Calculated properties

[r²SCAN] Sc8FeGa3 (space group P63mc, #186): 4p-projected electron count per Ga site in the occupied bands = 2.9, DOS-weighted average of E − EF over occupied Ga 4p states = -1.81 eV